Simulation summary

HSE06 predicts that B4N2AsP in Pm, No. 6 (remark: doubtful: the cell and its end members may not have kept one structure) has a mixing energy relative to B2NP and B2NAs in the Pmn21 structure of 7.277 meV per atom.